| formula | symmetry | system | functional | remark | result | lab value |
|---|---|---|---|---|---|---|
| IrAl5 | Pmmm | +2.4% biaxial strain in the (010) plane | PET-OMAD-S (machine-learned potential) | without LO-TO splitting | top zone-centre optical mode 384 cm⁻¹ | - |
| NiTi₃ | P4/mmm, tetragonal | - | DFT (r2SCAN) | - | calculated E_gap 0.0 eV | - |
| Hf₃NbC₄ | Pmmm, orthorhombic | - | vdW-DF2 | - | formation energy per atom -0.9 eV atom⁻¹ | - |
| 2H-tungsten telluride | - | - | r2SCAN+rVV10 | - | mean atomic volume 26 Å³/atom | - |
| Mg5OSe4 | I-4m2 | - | optB86b-vdW | doubtful: it includes the strain energy of another functional's geometry | formation energy per atom -1.5 eV atom⁻¹ | - |
| PbHgTe₂ | P4̄m2, tetragonal | - | PET-OMat-S (machine-learned potential) | - | mean atomic volume 43 Å³/atom | - |
| zinc-blende beryllium sulphide | F4̄3m, cubic | +2% equibiaxial strain in (110), other strain components zero | QSGW | - | calculated Eg^dir 7.415 eV | - |
| RhCsTe₂ | R3̄m, rhombohedral | - | DFT (LDA) | - | mean atomic volume 29 Å³/atom | - |
| Pb₂CaSrTeSeS₂ | Pm, monoclinic | - | hybrid DFT (HSE06) | - | calculated E_gap 2.2 eV | - |
| In2AlGaTe4 | P1 | - | DFT (LDA) | - | formation energy per atom -0.3 eV atom⁻¹ | - |
| BiNi₆Sb | Cmmm, orthorhombic | - | DFT (r2SCAN) | - | near-Fermi-level density of states (DOS, window half-width ≈ 0.2 eV) 0.779 states/eV per atom | - |
| boron nitride | Fmm2, orthorhombic | - | r2SCAN+rVV10 | - | density 2.312 g/cm^3; avg. NN distance rNN 1.443 Å; cell parameter a 2.502 Å; c-axis lattice parameter 4.327 Å; closest interatomic contact involving boron 1.443 Å | BN (cubic (β), F-43m): density 3480 kg/m³ |
| ZnCdMg₂S₄ | P3m1, trigonal | - | DFT (r2SCAN) | - | calculated Eg^dir 2.536 eV | - |
| Pd₂Cr | Fmmm, orthorhombic | - | DFT-PBEsol | - | longitudinal sound speed in the polycrystalline material 5.381 km s⁻¹; polycrystalline transverse sound velocity 2.929 km s⁻¹; θD^el 405.5 K | - |
| Cu₂AgAsTe₄ | I4̄2m, tetragonal | - | DFT (LDA) | doubtful: it includes the strain energy of another functional's geometry | formation energy per atom 0.0 eV atom⁻¹ | - |
| AlZn₂MgCa | I4̄m2, tetragonal | (001) in-plane biaxial strain of -1.5% | hybrid DFT (HSE06) | - | frequency of the lowest Γ-point optical mode (negative values denote imaginary frequencies) 108.0 cm⁻¹ | - |